Crystal; Symmetry; Case; Functional; Remark; Result; experiment
Zn4SbPN6; No. 8; -; HSE06; -; "hole effective mass (harmonic mean over directions) 0.828 m_e; E_mix (ref. Zn2PN3 and Zn2SbN3, both Cmc21) 19.84 meV/atom"; -
In2AlBP4; No. 38; Zn(Al), 1 in 4; WC; doubtful: it includes the strain energy of another functional's geometry; substitutional energy 1.1 eV; -
NbPtGe; No. 62; (001) slab, 15.0 Å film; PBEsol; -; near-Fermi-level density of states (DOS, window half-width ≈ 0.2 eV) 0.626 states/eV per atom; -
Fr2TeS2; No. 36; -; PET-MAD-S 1.6 (machine-learned potential); -; "Hill-averaged shear modulus G_H 4.28 GPa; Hill-averaged Young's modulus 11.58 GPa; Poisson's ratio from the Hill-averaged bulk and shear moduli 0.351; aggregate compressional wave velocity V_P 1.860 km s⁻¹; transverse acoustic velocity v_T in polycrystalline form 0.891 km s⁻¹; Θ_D (elastic) 87.77 K"; -
CsCu2Cl2I; No. 11; I(i)⁰, 24-atom cell; LDA; doubtful: the moment doesn't fit the electron count, so bands are partly filled on this k-mesh; "total magnetic moment per cell 0.886 Bohr magnetons; largest single-site spin moment (m_max) 0.181 Bohr magnetons"; -
A-site-ordered perovskite YMn3Al4O12; -; -; PBEsol+DMFT; not the ground state; calculated bandgap 3.2 eV; -
BaPtAl2; No. 160; Va(Al)⁰ (site 1 of 2), 32-atom cell, from the pure elements; r²SCAN+SOC; doubtful: it includes the strain energy of another functional's geometry; E_form 1.7 eV; -
MgScNi; No. 157; Cu(Ni) (9-fold site), 1 in 9; mBEEF; doubtful: it includes the strain energy of another functional's geometry; substitutional energy 0.3 eV; -
BaCa3Se4; No. 123; -; MACE-MPA-0 (machine-learned potential); -; "c44 23.74 GPa; Poisson's ratio from the Hill-averaged bulk and shear moduli 0.231; aggregate compressional wave velocity V_P 4.496 km s⁻¹; transverse acoustic velocity v_T in polycrystalline form 2.659 km s⁻¹; Θ_D (elastic) 282.9 K"; -
Nb2S; No. 12; -; r²SCAN; -; near-Fermi-level density of states (DOS, window half-width ≈ 0.4 eV) 0.548 states/eV per atom; -
HfWS4; No. 4; (100) slab, 5.6 Å film; HSE06; doubtful; workfunction 5.5 eV; -
Mg4Pd9AuP4; No. 8; close pair; PBEsol; -; near-Fermi-level density of states (DOS, window half-width ≈ 0.4 eV) 0.266 states/eV per atom; -
RbAlS2; Ama2; -; PBEsol; -; formation energy -1.3 eV/atom; -
La8Sb5Te; No. 82; Mo(Sb) (site 2 of 2), 1 in 10; r²SCAN; -; near-Fermi-level density of states (DOS, window half-width ≈ 0.4 eV) 0.831 states/eV per atom; -
VMo; No. 129; (101) slab, 10.9 Å film; r²SCAN+D3(BJ)+SOC; -; near-Fermi-level density of states (DOS, window half-width ≈ 0.2 eV) 0.856 states/eV per atom; -
Co3Cu4; No. 160; (11-20) slab, 5.0 Å film; PBEsol; -; workfunction 4.5 eV; -
RbAg2Cl3; -; thin (010)-oriented layer, about 8 Å thick (on the ordered crystal's own axes); HISS; -; ionisation energy 7.0 eV; -
MgSc2Sn2; P4/mbm; (100) surface, 7.4 Å film; r²SCAN; -; near-Fermi-level density of states (DOS, window half-width ≈ 0.2 eV) 0.604 states/eV per atom; -
Pd6NiAl2; No. 69; (001) slab, 12.0 Å film; HSE06; -; calculated bandgap 0.0 eV; -
RbKCdO2; No. 107; -; PBEsol; -; volume per atom 23 Å³ per atom; -
Mg3Y3Zn2Al; P-62m; (10-10) surface, 19.7 Å film; HISS; -; calculated bandgap 0.0 eV; -
SnSi7; No. 11; F(i)⁰, 32-atom cell, Si-rich; PET-MAD-S 1.6 (machine-learned potential); -; E_form -2.2 eV; -
AgHg2BS4; No. 31; In(Hg), 1 in 8; HSE06; doubtful: it includes the strain energy of another functional's geometry; substitutional energy 0.3 eV; -
Hf3CoGe2; No. 62; (100) slab, 5.3 Å film; PBEsol; -; calculated bandgap 0.0 eV; -
Cs2KRbSe6; No. 8; -; optPBE-vdW; -; formation energy -0.9 eV/atom; -
Rb4KH5; No. 166; (11-20) slab, 8.3 Å film; PBEsol; -; ionisation energy 3.2 eV; -
CaLa2Zn; P4/mmm; neutral La interstitial, 32-atom cell; vdW-DF3-opt2; -; near-Fermi-level density of states (DOS, window half-width ≈ 0.4 eV) 1.238 states/eV per atom; -
Y2Rh3Si; R-3m; neutral Y vacancy, 24-atom cell; r²SCAN; -; "average outward displacement of the defect's nearest neighbors -0.052 Å; largest displacement of a host atom 0.607 Å"; -
Co3Ag; No. 187; -; MACE-MPA-0 (machine-learned potential); -; bulk modulus B_0 153 GPa; -
CoAl12; No. 204; -; LDA; -; calculated bandgap 0.0 eV; -
K2Li2ZrTe4; No. 5; Sb(Zr), 1 in 4; DD-RSH-CAM; doubtful; calculated width of the largest electronic gap close to E_F 1.302 eV; -
calcium zirconate; No. 148; -; PBEsol; -; formation energy -3.4 eV/atom; CaZrO3 (perovskite, Pnma): formation enthalpy = -1766.9 kJ/mol (298.15 K)